First-principles data

With r2SCAN, from the optical spectrum, we obtain for HoNiSn (Pnma) a Drude plasma frequency of 3.58 eV. Calculations on Al5Fe (I4/mcm) with r2SCAN, from the optical spectrum yield a Drude plasma frequency of 2.64 eV. With r2SCAN, from the optical spectrum, we obtain for BiMg3Pd4 (Im-3m) a Drude plasma frequency of 6.03 eV. With r2SCAN, from the optical spectrum, we obtain for BiLaSr (I4/mmm) a Drude plasma frequency of 2.96 eV. With r2SCAN, from the optical spectrum, we obtain for Ga11S16 (P-4m2) a Drude plasma frequency of 2.33 eV. With r2SCAN, from the optical spectrum, we obtain for Fe13Sn2 (P-1) a Drude plasma frequency of 4.35 eV. With r2SCAN, from the optical spectrum, we obtain for IrLa3Sn (Pnma) a Drude plasma frequency of 1.59 eV. Calculations on Hf2Te (C2/m) with r2SCAN, from the optical spectrum yield a Drude plasma frequency of 2.31 eV. With r2SCAN+rVV10, from the optical spectrum, we obtain for terbium disulfide (P4/nmm) a Drude plasma frequency of 5.46 eV. With r2SCAN+rVV10, from the optical spectrum, we obtain for Y2PdSb2 (P-4m2) a Drude plasma frequency of 2.07 eV. With r2SCAN, from the optical spectrum, we obtain for D019 MoRh3 a Drude plasma frequency of 4.89 eV. Calculations on GaGeTi (Cmcm) with r2SCAN+rVV10, from the optical spectrum yield a Drude plasma frequency of 4.57 eV.